Computed values

HSE06+D3(BJ)//r2SCAN+rVV10 gives a supported Au6 cluster on the bare (10-10) facet of ZnO in the wurtzite (B4) structure (putative global minimum, unreacted with the surface) (remark: the same calculation in r2SCAN+rVV10 missed its lab check; a larger cell may hold a lower, longer shape) a binding energy per atom against isolated adatoms (positive if bound) of 1.15 eV, a binding energy per atom against free atoms (positive if bound) of 2.56 eV and an energy to split into adsorbed clusters of 4 and 2 atoms of 0.88 eV. PBEsol predicts that cluster of 4 Ti atoms on freestanding single-layer MoS<sub>2</sub> with one S vacancy per 16 top-layer S sites (putative global minimum, unreacted with the surface) (remark: the same calculation in r2SCAN+rVV10 missed its lab check; each separated part has a vacancy of its own; rests on an intact structure that is metastable against reacting with the surface; the flat form isn't level) has a binding energy per atom against isolated adatoms (positive if bound) of -1.13 eV, an energy to detach one atom as an isolated adatom of -0.64 eV and an energy to split into adsorbed clusters of 2 and 2 atoms of -0.10 eV. r2SCAN+rVV10 gives Ag_3 on clean W-terminated WC(0001) (putative global minimum, unreacted with the surface) (remark: this method missed its lab check) a binding energy per atom against isolated adatoms (positive if bound) of -0.01 eV, an energy to detach one atom as an isolated adatom of 0.09 eV, an energy per atom relative to the bulk metal of 0.07 eV and a binding energy per atom against free atoms (positive if bound) of 3.10 eV. PBEsol gives Rh_3 on H-terminated Ge(100)-(2×1), one H per dimer atom (lowest-energy isomer located, incl. any surface reaction) (remark: the same calculation in r2SCAN+rVV10 missed its lab check; it reacts with the surface, and a lower structure may well be missing) a binding energy per atom against isolated adatoms (positive if bound) of 0.98 eV, an energy per atom relative to the bulk metal of 0.60 eV and a binding energy per atom against free atoms (positive if bound) of 6.08 eV. r2SCAN+rVV10 predicts that Pd4/Co(0001) (putative global minimum, unreacted with the surface) (remark: this method missed its lab check) has a binding energy per atom against isolated adatoms (positive if bound) of 0.28 eV, an energy to detach one atom as an isolated adatom of 0.32 eV, a binding energy per atom against free atoms (positive if bound) of 4.17 eV and an energy to split into adsorbed clusters of 2 and 2 atoms of 0.50 eV. RPBE gives a 6-atom Ag cluster on Ru(0001), with a full layer of H in fcc hollows (putative global minimum, unreacted with the surface) (remark: the same calculation in r2SCAN+rVV10 missed its lab check) a binding energy per atom against isolated adatoms (positive if bound) of 0.33 eV, an energy to detach one atom as an isolated adatom of 0.30 eV, an energy per atom relative to the bulk metal of 0.57 eV, a binding energy per atom against free atoms (positive if bound) of 1.44 eV, an energy to split into adsorbed clusters of 4 and 2 atoms of 0.37 eV and an energy to split into adsorbed clusters of 3 and 3 atoms of 0.18 eV. HSE06+D3(BJ)//r2SCAN+rVV10 predicts that a 4-atom Cu cluster on bare hexagonal La2O3(0001) (putative global minimum, unreacted with the surface) (remark: the same calculation in r2SCAN+rVV10 missed its lab check) has a binding energy per atom against isolated adatoms (positive if bound) of 1.10 eV, a binding energy per atom against free atoms (positive if bound) of 2.21 eV and an energy to split into adsorbed clusters of 2 and 2 atoms of 1.31 eV. r2SCAN+rVV10 predicts that Pt3/Mo(110) (putative global minimum, unreacted with the surface) (remark: this method missed its lab check) has a binding energy per atom against isolated adatoms (positive if bound) of 0.11 eV, an energy to detach one atom as an isolated adatom of 0.25 eV, an energy per atom relative to the bulk metal of -0.66 eV and a binding energy per atom against free atoms (positive if bound) of 6.77 eV.